First-principles data

When a shorted capacitor of polar (Pca21) Hf0.5Zr0.5O2 (111) between Ru(0001) electrodes (6 cation planes thick, ordered alloy, hcp Ru strained to fit the film, abrupt single-domain model, polarization counted from cubic fluorite, polarized from bottom to top, with one added O atom just above cation plane 4 from the bottom (by its place in the cubic fluorite), one per 45 Å², neutral cell, planes counted from the interface that the polarization points away from) is calculated with r²SCAN+rVV10 (remark: not checked against measurements; the added atom left the layer that it was put in), the mean cation Bader charge q_Bader in cation plane 1 is 2.57 e, the mean cation Bader charge q_Bader in cation plane 2 is 2.67 e, the mean cation Bader charge q_Bader in cation plane 3 is 2.67 e, the mean cation Bader charge q_Bader in cation plane 4 is 2.67 e, the mean cation Bader charge q_Bader in cation plane 5 is 2.67 e and the mean cation Bader charge q_Bader in cation plane 6 is 2.57 e.
We ran r²SCAN+rVV10 on the short-circuited Ru(0001)/Pca2_1-HfO2(111)/Ru(0001) heterostructure (6 cation planes thick, hcp Ru strained to fit the film, abrupt single-domain model, polarization counted from cubic fluorite, with 1/2 O added and 1/2 H added for each outermost cation at its top interface, polarized away from the top interface, planes counted from the interface that the polarization points away from) (remark: not checked against measurements) and found that its mean cation Bader charge q_Bader in cation plane 1 is 2.64 e, its mean cation Bader charge q_Bader in cation plane 2 is 2.66 e, its mean cation Bader charge q_Bader in cation plane 3 is 2.66 e, its mean cation Bader charge q_Bader in cation plane 4 is 2.66 e, its mean cation Bader charge q_Bader in cation plane 5 is 2.66 e and its mean cation Bader charge q_Bader in cation plane 6 is 2.52 e.
We ran r²SCAN+rVV10 on a wurtzite Al0.67Sc0.33N(0001) film sandwiched between two Mo(110) electrodes under short-circuit boundary conditions (8 cation planes thick, ordered alloy with zigzag chains of the rarer cation, bcc Mo strained to fit the film, abrupt single-domain model, with 1/3 N removed for each outermost cation at its top interface, polarized toward the top interface, planes counted from the interface that the polarization points away from) (remark: not checked against measurements) and found that its mean cation Bader charge q_Bader in cation plane 1 is 2.18 e, its mean cation Bader charge q_Bader in cation plane 2 is 2.23 e, its mean cation Bader charge q_Bader in cation plane 3 is 2.22 e, its mean cation Bader charge q_Bader in cation plane 4 is 2.22 e, its mean cation Bader charge q_Bader in cation plane 5 is 2.22 e and its mean cation Bader charge q_Bader in cation plane 6 is 2.22 e.
We ran r²SCAN+rVV10 on the short-circuited W(110)/Pca2_1-ZrO2(001)/W(110) heterostructure (8 cation planes thick, bcc W strained to fit the film, abrupt single-domain model, polarization counted from cubic fluorite, with 1/2 O removed and 1/2 F added for each outermost cation at its top interface, polarized away from the top interface, planes counted from the interface that the polarization points away from) (remark: not checked against measurements) and found that its mean cation Bader charge q_Bader in cation plane 1 is 2.47 e, its mean cation Bader charge q_Bader in cation plane 2 is 2.68 e, its mean cation Bader charge q_Bader in cation plane 3 is 2.68 e, its mean cation Bader charge q_Bader in cation plane 4 is 2.68 e, its mean cation Bader charge q_Bader in cation plane 5 is 2.68 e and its mean cation Bader charge q_Bader in cation plane 6 is 2.68 e.
We ran r²SCAN+rVV10 on a Pca2_1 Hf0.5Zr0.5O2(111) ferroelectric capacitor with Rh(111) electrodes under short-circuit boundary conditions (6 cation planes thick, ordered alloy, fcc Rh strained to fit the film, abrupt single-domain model, polarization counted from cubic fluorite, with 1 O added for each outermost cation at its top interface, polarized away from the top interface, planes counted from the interface that the polarization points away from) (remark: not checked against measurements) and found that its mean cation Bader charge q_Bader in cation plane 1 is 2.66 e, its mean cation Bader charge q_Bader in cation plane 2 is 2.67 e, its mean cation Bader charge q_Bader in cation plane 3 is 2.67 e, its mean cation Bader charge q_Bader in cation plane 4 is 2.67 e, its mean cation Bader charge q_Bader in cation plane 5 is 2.67 e and its mean cation Bader charge q_Bader in cation plane 6 is 2.55 e.
We ran r²SCAN+rVV10 on a ferroelectric Pca2_1 Hf0.5Zr0.5O2(001) film sandwiched between N-terminated TiN(111) electrodes under short-circuit conditions (8 cation planes thick, ordered alloy, rock-salt TiN strained to fit the film, abrupt single-domain model, polarization counted from cubic fluorite, with 1/2 H added for each outermost cation at its top interface, polarized away from the top interface, planes counted from the interface that the polarization points away from) (remark: not checked against measurements; an electrode reconstructed) and found that its mean cation Bader charge q_Bader in cation plane 1 is 2.63 e, its mean cation Bader charge q_Bader in cation plane 2 is 2.66 e, its mean cation Bader charge q_Bader in cation plane 3 is 2.66 e, its mean cation Bader charge q_Bader in cation plane 4 is 2.66 e, its mean cation Bader charge q_Bader in cation plane 5 is 2.67 e and its mean cation Bader charge q_Bader in cation plane 6 is 2.67 e.
We ran r²SCAN+rVV10 on a tetragonal PbZr0.5Ti0.5O3(001) thin film (space group P4mm) with platinum (001) top and bottom electrodes shorted together (16 cation planes thick, ending in (Zr,Ti)O2 below and PbO above, ordered alloy, fcc Pt strained to fit the film, abrupt single-domain model, polarized toward the top interface, planes counted from the interface that the polarization points away from) (remark: not checked against measurements) and found that its mean cation Bader charge q_Bader in cation plane 1 is 2.39 e, its mean cation Bader charge q_Bader in cation plane 2 is 1.41 e, its mean cation Bader charge q_Bader in cation plane 3 is 2.46 e, its mean cation Bader charge q_Bader in cation plane 4 is 1.40 e, its mean cation Bader charge q_Bader in cation plane 5 is 2.46 e and its mean cation Bader charge q_Bader in cation plane 6 is 1.40 e.